Al31BSb16P16 (C2), (11-1) surface; r²SCAN; E_surf: 0.78 J m⁻²
Tb5Zn4Tl (110) surface (No. 123); r²SCAN; E_surf: 1.08 J m⁻²
MgHg3Se4 (100) surface (No. 215); r2SCAN+rVV10; E_surf: 0.27 J m⁻²
Y2IrGa3 (11-2) surface (No. 8); r2SCAN+rVV10; E_surf: 1.43 J m⁻²
ThSc2Fe9 (R-3m), (11-20) surface; r²SCAN; E_surf: 2.05 J m⁻²
ScMnPt2 (100) surface (No. 123); r²SCAN; E_surf: 1.71 J m⁻²
MgFe3Cr8O16 (110) surface (No. 115); r²SCAN; E_surf: 1.52 J m⁻²
V3GaC2 (0001) surface (No. 194); r²SCAN; E_surf: 2.40 J m⁻²
Mg8Hg3CdS12 (P1), (-132) surface; r²SCAN; E_surf: 0.55 J m⁻²
ZrMoN2 (P63/mmc), (10-12) surface; r²SCAN; E_surf: 1.51 J m⁻²
Sc3Ni2Al4 (001) surface (No. 63); r²SCAN; E_surf: 1.78 J m⁻²
Lu2BiO2 (105) surface (No. 139); r²SCAN; E_surf: 1.07 J m⁻²
Sn15SiH64 (001) surface (No. 1); r2SCAN+rVV10 (remark: perhaps lowered by a distortion); E_surf: 0.11 J m⁻²
alpha-zirconium oxyphosphate (20-1) surface (No. 12); r²SCAN; E_surf: 0.73 J m⁻²
CdSb2 (211) surface (No. 98); r2SCAN+rVV10; E_surf: 0.49 J m⁻²
Ni2TaAl (Fm-3m), (110) surface, no spin; r²SCAN; E_surf: 2.20 J m⁻²
Ca4CeN4 (201) surface (No. 12); r²SCAN; E_surf: 0.76 J m⁻²
Mg2Ni3Si Laves phase (20-25) surface, no spin; r²SCAN; E_surf: 1.96 J m⁻²
Sc12Co6In (Im-3), (110) surface; r²SCAN; E_surf: 1.52 J m⁻²
Zn2PN3 (Cmc21), (010) surface; r2SCAN+rVV10; E_surf: 1.83 J m⁻²
RaSr7Al12O24Se2 (0001) surface (No. 160); r²SCAN (remark: may be polar); E_surf: 1.35 J m⁻²
niobium metal (321) surface; r2SCAN+rVV10; E_surf: 2.72 J m⁻²; vs experiment: Nb (Im-3m): mean surface energy 2.1 J/m² (high temperature, printed temperature unit doubtful)
Zr2Se3 (C2/m), (010) surface; r²SCAN; E_surf: 0.55 J m⁻²
Sr3WN4 (110) surface (No. 31); r²SCAN; E_surf: 0.70 J m⁻²
Ti4ZnGe7 (114) surface (No. 119); r²SCAN; E_surf: 1.33 J m⁻²
Co3Al3Si (01-12) surface (No. 166); r²SCAN; E_surf: 1.97 J m⁻²
CeRh3B2 (30-31) surface (No. 191); r²SCAN; E_surf: 1.92 J m⁻²
Lu2RhHg (001) surface (No. 123); r²SCAN; E_surf: 1.18 J m⁻²
Ta4C3 (10-17) surface (No. 160); r²SCAN; E_surf: 2.59 J m⁻²
Be2PbSnP4 (112) surface (No. 82); r²SCAN; E_surf: 0.80 J m⁻²
Ag6HgIn (011) surface (No. 38); r²SCAN; E_surf: 0.73 J m⁻²
barium metatantalate (021) surface (No. 26); r²SCAN; E_surf: 1.13 J m⁻²